[PBEsol on rescaled r²SCAN geometries] Mo3Si (Pm-3n), interstitial He, under 1 bar of He, if no compound forms (remark: not checked against measurements): log₁₀ ceq (dissolved He atoms per host atom, T = 100 °C) = -79.6, log₁₀ ceq (dissolved He atoms per host atom, T = 400 °C) = -46.9, log₁₀ ceq (dissolved He atoms per host atom, T = 800 °C) = -31.7